CdZn4O5 [Immm], +1.5% uniaxial strain along [010] | r2SCAN meta-GGA | longest Cd bond length in the first coordination shell: 2.311 Å | mean transverse normal strain: -0.512 %